Simulation summary

Formula	Symmetry	System	experiment	Method	Remark	Result
ZnNaSb	P4/nmm, #129	Ag on the Zn site, 1 in 8	-	DFT (PBEsol)	-	density of states within about 0.4 eV of the Fermi level 0.161 states/eV per atom
K2MgZnF6	Fm-3m	-	-	DFT (PBEsol)	-	shear modulus (Hill average) 40.49 GPa; Young's modulus (Hill average) 103.1 GPa; highest zone-centre vibration of the computed cell 513.0 cm⁻¹; energy of mixing from KMgF3 and KZnF3 in the Pm-3m structure 1.488 meV/atom; Poisson's ratio (Hill average) 0.273; longitudinal speed of sound in a polycrystal 6.003 km/s
SnP2S6	R3, #146	nanosheet, 2 layers	-	optB88-vdW	-	calculated smallest direct gap 1.184 eV
TiS2	P-3m1, #164	nanosheet, 1 layer	-	optB86b-vdW	-	work function 5.87 eV
ordered W0.5Mo0.5S0.5Te1.5	P3m1, #156	In on the Mo site, 1 in 4	-	hybrid DFT (HSE06)	doubtful: the moment doesn't fit the electron count, so bands are partly filled on this k-mesh	calculated gap between filled and empty levels 0.000 eV; net spin moment of the cell 1.5 μB; largest spin moment on one atom 0.346 μB
WTaSi4	C2/m, #12	Zr on the Ta site, 1 in 6	-	DFT (PBE)	-	substitution energy 0.29 eV
chalcopyrite SnZnAs2	-	-	band gap = 0.7 eV	DFT (PBE)	-	calculated band gap 0.00 eV
ordered Ge0.25Si0.75	C2, #5	-	-	MS2	-	calculated widest gap near the Fermi level 0.529 eV; calculated gap between filled and empty levels 0.529 eV